Calculated properties

1. methylated amorphous SiO2 with 2.8 Si-CH3/nm² and 1.4 OH/nm² (model of SiOCH), reaction OH* + PhSH → SPh* + H2O (PhSH = benzenethiol), 1.45 nm² cell, gas at 10 Pa: transition-state theory on HSE06-D3(BJ)//r2SCAN+rVV10 (remark: r2SCAN+rVV10 missed its lab check on sticking probabilities; one patch of a glass that a learned potential made; the slab may have a lower form) log10 of the net rate per site in s⁻¹ at 150 °C, ignoring competing reactions -12.6, log10 of the net rate per site in s⁻¹ at 250 °C, ignoring competing reactions -10.4, log10 of the net rate per site in s⁻¹ at 350 °C, ignoring competing reactions -8.9, log10 of the net rate per site in s⁻¹ at 450 °C, ignoring competing reactions -7.8